First-principles data

We ran optB88-vdW//rev-vdW-DF2 on the decomposition of SiH3N(CH3)2* to SiH2N(CH3)2* + H* over Co/Si-terminated CoSi(100) in the presence of coadsorbed CO (3.4 nm⁻²) (1.17 nm² cell) (remark: the same calculation in rev-vdW-DF2 missed its lab check on clean surfaces' barriers; the clean surface's value is doubtful) and found that its energy of the transition state less that on the clean surface, both relative to the gas is -0.19 eV.

When the conversion of surface-bound H2 to 2 H adatoms on the Rh(211) facet with an EtCp surface density of 2.2 per nm² (1.78 nm² cell) is calculated with r2SCAN+rVV10//rev-vdW-DF2 (remark: the same calculation in rev-vdW-DF2 missed its lab check on clean surfaces' barriers; the layer rearranges into a higher form than its reference, and a lower one may exist; the search may have missed a lower arrangement of the layer; the slab's lower magnetic state isn't used; it binds differently on the clean surface; the clean surface's cell may differ in width; the top lies below the separated reactants or products), the energy of the transition state less that on the clean surface, both relative to the gas is 0.56 eV.

When the reaction Ru(MeCp)2* → Ru(cyclo[C(CH2)CHCHCHCH])(MeCp)* + H* on Ru(0001) precovered with 7.5 CO per nm² (1.59 nm² cell) is calculated with RPBE//rev-vdW-DF2, the energy of the transition state less that on the clean surface, both relative to the gas is 0.97 eV.

When the reaction Ir(MeCp)(cod)* → Ir(cod)* + (MeCp)* on Ir(111) precovered with 5.0 O per nm² (1.61 nm² cell, cod: 1,5-cyclooctadiene) is calculated with optB88-vdW//rev-vdW-DF2 (remark: the same calculation in rev-vdW-DF2 missed its lab check on clean surfaces' barriers; the barrier may be too high, as the path starts above the reactants' lowest state; the saddle is mainly another motion than the bond's breaking; the clean surface's value is doubtful), the energy of the transition state less that on the clean surface, both relative to the gas is 0.02 eV.

We ran rev-vdW-DF2 on the reaction MoCp(CO)2(NO)* → Mo(CO)2(NO)* + (Cp)* on Mo(321) precovered with 10.8 H per nm² (1.67 nm² cell) (remark: this method missed its lab check on clean surfaces' barriers; the barrier may be far too high, as the path may not begin at the reactant's lowest pose; only an estimate, as no saddle converged; the clean surface's value is doubtful) and found that its energy of the transition state less that on the clean surface, both relative to the gas is 2.95 eV.

We ran RPBE//rev-vdW-DF2 on the reaction SiCl4* → SiCl3* + Cl* on Si-terminated PtSi(011) (axes b < a < c) precovered with 10.1 Pt per nm² (1.58 nm² cell) (remark: it binds differently on the clean surface) and found that its energy of the transition state less that on the clean surface, both relative to the gas is -0.31 eV.

When the reaction SiH3N(CH3)2* → SiH2N(CH3)2* + H* on Si-terminated IrSi(011) (axes b < a < c) precovered with 2.5 CH2CHCH2 per nm² (1.57 nm² cell) is calculated with rev-vdW-DF2 (remark: this method missed its lab check on clean surfaces' barriers; the layer rearranges into a higher form than its reference, and a lower one may exist; the clean surface's value is doubtful), the energy of the transition state less that on the clean surface, both relative to the gas is 1.14 eV.

We ran RPBE//rev-vdW-DF2 on Ni(iPr-amd)2* → Ni(CH3CH(CH2)NC(CH3)NCH(CH3)CH3)(iPr-amd)* + H* on Al/Ni-terminated NiAl(110) precovered with 4.9 C2H5 per nm² (1.64 nm² cell, iPr-amd: N,N'-diisopropylacetamidinate) (remark: the barrier may be too high, as the path starts above the reactants' lowest state; the clean surface was searched harder than the layer; it binds differently on the clean surface) and found that its energy of the transition state less that on the clean surface, both relative to the gas is 1.84 eV.

When MoOCl4(ads) → MoOCl3(ads) + Cl(ads) on MoSi2(112) (tetragonal, Si termination, I precoverage 5.6 nm⁻²) (1.24 nm² cell) is calculated with optB88-vdW//rev-vdW-DF2 (remark: the same calculation in rev-vdW-DF2 missed its lab check on clean surfaces' barriers; the surface itself rearranges; the layer rearranges into a higher form than its reference, and a lower one may exist; the search may have missed a lower arrangement of the layer; it binds differently on the clean surface), the energy of the transition state less that on the clean surface, both relative to the gas is 1.52 eV.